Simulation summary

crystal	case	method	remark	binding energy Eb of the silicon 2p3/2 level with respect to the vacuum level of the surface without adsorbates (calibrated to one measured line) [eV]	Si 2p3/2 core-level shift with respect to the substrate line [eV]
H-terminated Si(111) (one H per top-layer Si atom)	surface Si atom (bonded to 3 Si, and to O of the adsorbate; 0.6 Å below the adsorbate-free surface's top heavy atom) beside reacted N2O (split into N2 (with no bond to the surface) and O (on Si)), coverage 0.87 per nm²	PBEsol ΔSCF on r2SCAN+rVV10 geometries	other products may be lower	104.79	0.66